First-principles data

formula, space group, functional, result
FePSe, P2₁/c, r2SCAN, upper limit of the phonon spectrum 440 cm-1; highest LO phonon frequency at Γ 440 cm-1; phonon band centre 274 cm-1; θ_D (from mean phonon frequency) 525 K; width of the largest phonon bandgap 0 cm-1; ZPE 50.9 meV/atom
HfTiF₆, R3̄m, r²SCAN+U, upper limit of the phonon spectrum 643 cm-1; phonon band centre 258 cm-1; θ_D (from mean phonon frequency) 495 K; width of the largest phonon bandgap 128 cm-1; ZPE 48.0 meV/atom; specific heat at constant volume at 298 K 0.499 J/g·K